DFT results

Mg3In2S6 in C2 by DD-r2SCANH with spin-orbit coupling → energy by which the lowest direct gap exceeds the band gap with the DD-r2SCANH functional 0.39 eV
KPaO3 in Pm-3m by r²SCAN → G-modulus 68 GPa, tensile modulus 176 GPa
NbAs2 in C2/m by r²SCAN → G-modulus 98 GPa, tensile modulus 236 GPa
LaPdIn4(100) in Cmcm by RPBE → surface energy σ 0.62 J m-2
BaLa4Ag5 in P4/mmm, (110) surface by r²SCAN → work function Φ 2.84 eV
ZnSnP2O7 in P-1 by HSE06 → atomic volume 14.8 A^3/atom
NbCd8Zn7Si16P32 in I-4 by r²SCAN → G-modulus 46 GPa, tensile modulus 118 GPa
Lu16Bi15AuO48 in R3 by HSE06 → computed electronic band gap 1.84 eV
NbPd2 in Immm by r²SCAN → ΔEf -0.44 eV per atom
Zr3TiN in C2/m by PBEsol → magnetization M 0.00 μB per atom
Y4OSe3 in I4/mmm by r²SCAN → ΔEf -2.07 eV per atom
DyRhZn in Pnma by r²SCAN → K0 112 GPa